DFT results

## SnO2, (110) film, about 7 Å thick, with Hf for the outermost Sn
DFT (LDA) results
E_vac − E_CBM: 4.57 eV

## cubic Mg₂Ge, (311) facet, 5.8 Å thick layer
DFT (r2SCAN) results
surface energy σ: 1.26 J/m2

## TiSrGeO₅ (P2₁/c), neutral Sr vacancy (V_Sr), 32-atom supercell, elemental reference states
RPBE results
remark: doubtful: it includes the strain energy of another functional's geometry
ΔE_f: 9.49 eV

## Cd₂SeTe (P1), neutral Se antisite on the Te site (Se_Te) (site 1 of 3), 24-atom supercell, elemental reference states
MACE-MPA-0 (machine-learned potential) results
ΔE_f: -0.25 eV

## Cr (Im3̄m), (001) facet, 12.7 Å thick layer
DFT-PBEsol results
remark: doubtful
work function Φ: 3.78 eV
lab value: Cr (bcc, Im-3m): work function 4.6 eV

## TiSnSe4 (C2/m), sheet, 3 layers
rev-vdW-DF2 results
work function Φ: 6.02 eV

## chalcopyrite MgSiN₂ (I4̄2d), (110) facet, 4.9 Å thick layer
HSE06@PBE results
E_vac − E_CBM: 2.63 eV

## VSiC₂ (P6₃mc)
DFT (LDA) results
N(E) within ~0.4 eV of E_F: 0.532 states/eV per atom

## Fe3Co2Pt (Cmmm)
SevenNet-l3i5 (machine-learned potential) results
average volume per atom: 12.1 Å³/atom

## Cd₃Zn₂S₄Te (I4̄m2)
PET-OMat-S (machine-learned potential) results
incompressibility: 53 GPa

## Sn₂Ge₃Se₂S₃ (Cm)
DFT-PBEsol results
average volume per atom: 22.6 Å³/atom

## InGa₂Al₂Sb₅ (indium gallium aluminum antimonide) (R3m), (112̄0) facet, 8.8 Å thick layer
r2SCAN0+D4 results
computed energy band gap: 1.95 eV